crystal, space group, case, functional, me* [mₑ]
rhombohedral LaAlO3, R-3c, +4.5% shear strain between [0001] and [11-20], DFT-PBEsol, 0.61